Simulation summary

Within r2SCAN meta-GGA, a Ga atom (neighbours O at 1.80, 1.80, 1.86 and 1.97 Å; nearest metal Zn at 2.96 Å; 2.42 Å from the defect) at interstitial H (charge +1; as a hydroxyl; nearest metals Ga at 2.4 Å, In at 2.6 Å, Zn at 2.8 Å, Ga at 3.2 Å and Zn at 3.3 Å) in a-InGaZnO₄ (low density, 4.75 g/cc) (remark: such values missed their lab check; a learned potential made the glass) is found to have a ⁷¹Ga quadrupole coupling constant (C_Q) of 27.1 MHz and a ηQ of 0.42.